Computed values

| Compound | Space group | System | Method | Remark | Result |
|---|---|---|---|---|---|
| the aqueous half-reaction [Cu(C2H7NO)2(H2O)2]²⁺ + e⁻ ⇌ [Cu(C2H7NO)2]⁺ + 2 H2O | - | ligand, in any protonation state: ethanolamine | LC-ωPBE-D3(BJ)/SMD//B3LYP-D4 with no outer waters and a literature proton hydration energy | the same calculation in ωB97M-V/SMD missed its lab check; the method's mean absolute error on like measurements is 0.44 V | E° vs SHE 0.53 V |
| gadolinium-doped wurtzite AlN (16.7% of cation sites) | - | cell and ions relaxed to zero stress, one Al40Gd8N48 SQS cell, single ferroelectric domain | DFT-HSE06 | not checked against measurements | elastic stiffness constant C11 312 GPa; elastic stiffness constant C12 135 GPa; elastic stiffness constant C13 115 GPa; elastic stiffness constant C33 297 GPa; elastic stiffness constant C44 93 GPa |
| formation of Ni(acac)* and CH3C(O)CHC(CH2)O* from the adsorbed acetylacetonato complex Ni(CH3C(O)CHC(CH2)O)(acac) on Ni(111) | - | acac: acetylacetonate | harmonic transition-state theory on r2SCAN+rVV10//rev-vdW-DF2 | the same calculation in rev-vdW-DF2 missed its lab check on barriers; its magnetic state may differ from rev-vdW-DF2's | log10 of the forward rate coefficient in s⁻¹ at 200 °C 2.3; log10 of the forward rate coefficient in s⁻¹ at 300 °C 4.2; log10 of the forward rate coefficient in s⁻¹ at 400 °C 5.6 |
| low-density a-InGaZnO4 model with ρ = 5.24 g·cm⁻³ | - | In atom (bonded to 5 O and 1 H; to 5 O without the defect; 1.96 Å from the defect) at interstitial H (charge -1; as H on metal; nearest metals Ga at 1.6 Å, In at 2.0 Å, Ga at 2.9 Å, Ga at 3.1 Å and Ga at 3.1 Å) | DFT-r2SCAN | not checked against measurements; a learned potential made the glass; usually not the lowest form at this charge; without the cell's charged background, about 0.2 eV higher per unit of positive charge; with the core hole its sign may differ | initial-state In 1s binding energy relative to the average for indium in the defect-free film 0.04 eV; In 1s binding energy shift without final-state effects, relative to the same atom in the absence of the defect -0.29 eV |
| α-cristobalite SiO2(101) with 4.9 single silanols per nm² | - | etch step (*O)3Si(OH) + COF2(g) → (*O)3SiF + COF(OH)(g) (COF2 replacing OH), 1.63 nm² cell | ωB97M-V//r2SCAN+rVV10 with a CCSD(T) cluster correction | not checked against measurements | ΔE_ads before reaction (negative if bound) -0.42 eV; ΔE (separated reactants → separated products) -0.73 eV; reaction energy from the separated reactants to the adsorbed products, before desorption -1.42 eV; desorption energy of the volatile product 0.69 eV |
| a-Si3N4 slab terminated by NH2 (4.3 nm⁻²) and NH (4.3 nm⁻²) | - | H2 adsorbed on a full inhibitor layer of butanoic acid (bound by nPrCOOH + NH2* → C4H7O2* + NH3; 4.3 per nm²), cell footprint 1.16 nm² | r2SCAN+rVV10 | one patch of a glass that a learned potential made; the slab has a lower form | d_min(H_molecule–O_surface) 2.61 angstrom; Bader net charge of the adsorbate 0.00 e |
| SiH2I adsorbed on Si-terminated PtSi(011) (axes b < a < c) precovered with 6.3 Cl per nm² | - | 1.58 nm² of surface per periodic cell | rev-vdW-DF2 | - | Bader charge on the adsorbate (net) 0.33 e; work function change upon adsorption, ΔΦ 0.01 eV; highest harmonic wavenumber of the adsorbate 2199 cm^-1 |
| h-BN | P63/mmc | vanadium replacing boron | r2SCAN+rVV10 | - | d_min(V–N), q = +2 1.74 angstrom; displacement of V from the lattice site in charge state +2 0.90 angstrom; d_min(V–N), q = +1 1.79 angstrom; displacement of V from the lattice site in charge state +1 1.03 angstrom; d_min(V–N), q = 0 1.86 angstrom; displacement of V from the lattice site in charge state 0 1.17 angstrom |
| formation of the H⁺ fragment ion from gaseous InH(NH2)⁺ by neutral loss of In(NH2) | - | - | ωB97M-V//ωB97X-D3(BJ) | not checked against measurements; a structure keeps a stray imaginary mode | ΔE of dissociation at 0 K 7.95 eV |
| Rh(111) surface reaction step Al(CH3)3Cl(s) + Rh(PF3)2(s) → Rh(CH3)(PF3)2(s) + Al(CH3)2Cl(s), with (s) denoting an adsorbed surface species | - | - | harmonic transition-state theory on rev-vdW-DF2 | this method missed its lab check on barriers; a lower path, on which other bonds change too, may exist; only an estimate, as no saddle converged | log10 of the backward rate constant in site⁻¹ s⁻¹ at 300 °C and unit coverages -1.6 |
| CoSi2 | - | non-close-packed step running along [11-2] on the (111) surface, fluorite structure, unreconstructed, Si-Co-Si trilayer-terminated terraces, single-layer step, vicinal (375) surface, terrace width 9.4 Å, most stable edge termination in PBEsol at mid-range chemical potentials, lowest-coordinated atom 5-fold Si, 1 excess Si per period relative to bulk and terraces, for the 7-fold coordinated Si atom (cutoff 2.76 Å) | DFT-PBEsol | - | outward relaxation perpendicular to the vicinal surface relative to the bulk-terminated position -0.01 angstrom; average bond length change relative to bulk -0.5 % |
| Os | P63/mmc | hydrogen hopping between interstitial positions | DFT-r2SCAN | this method missed its lab check on activation energies | [001] migration barrier ΔE_mig without zero-point vibrational energy (ZPVE) 0.42 eV; zero-point-corrected activation energy for migration in the [001] direction 0.49 eV |
| gas-phase ligand exchange MoH2Cp2 + AlI3 → MoHCp2I + AlHI2 | - | - | transition-state theory with Eckart tunneling on PW6B95-D3(BJ)//ωB97X-D3(BJ) | not checked against measurements; the pair may be trapped as a complex | log10 of the bimolecular rate constant in cm³/(molecule·s) at 100 °C (high-pressure limit) -16.8; log10 of the bimolecular rate constant in cm³/(molecule·s) at 200 °C (high-pressure limit) -16.6; log10 of the bimolecular rate constant in cm³/(molecule·s) at 300 °C (high-pressure limit) -16.6; log10 of the bimolecular rate constant in cm³/(molecule·s) at 400 °C (high-pressure limit) -16.5 |
| nitrogen adatom on cobalt (0001) | - | - | RPBE | the same calculation in r2SCAN+rVV10 missed its lab check on barriers | hopping diffusion barrier E_hop along the lowest-barrier direction 0.441 eV |
| the aqueous cleavage of the Sn-O bond of Sn(OH)3-OSn(OH)3 (a cluster model of SnO2) by acid hydrolysis with H3O⁺ | - | no further explicit waters, etchant at 1 mol/L, hydrolysis | ωB97M-V/C-PCM//B3LYP-D4 | this method missed its lab check; the change with temperature is unreliable; the metal has fewer neighbors than in many solids, so may react far more easily than its film; the metal may hold too few waters; with so few waters the separated reactants lie too high, so the etchant seems too reactive; ωB97M-V's barriers on metals are below measured ones; forms with a further bridge, which can be much lower, were left out | log10 of the Eyring rate constant per bond (s⁻¹) at 80 °C and 1 M etchant 2.6; log10 of the Eyring rate constant per bond (s⁻¹) at 160 °C and 1 M etchant 4.4 |
| H interstitial solute at the Sigma 5 (210) symmetric tilt grain boundary with tilt axis [001] in CsCl-type RuAl | - | most stable interstitial site, solute coverage of 1 atom per 1.19 nm² | DFT-r2SCAN | not checked against measurements | segregation energy from the RuAl lattice interior, interstitial reference site (negative = stable segregation) -0.41 eV |